formula; symmetry; functional; result
Cd4Be3Si3O12Se; #218; r2SCAN; average volume per atom 13.4 Å³/atom
Ag2CdSnSe2S2; #10; r2SCAN+rVV10; net magnetization 0.00 Bohr magnetons per atom